According to r2SCAN+rVV10//rev-vdW-DF2, the reaction Ni(iPr-dad)2(g) + 2 (CH3)3CNH2(g) → Ni(s) + 6 CH3CH(CH3)NCH2(g) (iPr-dad: 1,4-diisopropyl-1,4-diazabutadiene) (remark: this method missed its lab check, putting depositions too far uphill) has an electronic energy of reaction of 4.52 eV, a reaction free energy ΔG(T = 200 °C, p_i = 1 bar for each gas) of 1.33 eV, a reaction free energy ΔG(T = 300 °C, p_i = 1 bar for each gas) of 0.74 eV and a reaction free energy ΔG(T = 400 °C, p_i = 1 bar for each gas) of 0.16 eV.
According to optB88-vdW//rev-vdW-DF2, Ti5Si3 deposition via 5 Ti(C6H6)2(g) + 3 Si2H6(g) → Ti5Si3(s) + 10 C6H6(g) + 3 H2(g) + 3 SiH4(g) (remark: this method missed its lab check, putting depositions too far uphill) has an electronic energy of reaction of -6.47 eV, a reaction free energy ΔG(T = 200 °C, p_i = 1 bar for each gas) of -11.11 eV, a reaction free energy ΔG(T = 300 °C, p_i = 1 bar for each gas) of -12.06 eV and a reaction free energy ΔG(T = 400 °C, p_i = 1 bar for each gas) of -12.99 eV.